* GdSiS$_3$ in R-3, rhombohedral: r2SCAN average volume per atom 25.3 Å³/atom
* BaLuGaO4 in Pnma: r2SCAN+rVV10 average volume per atom 16.6 Å³/atom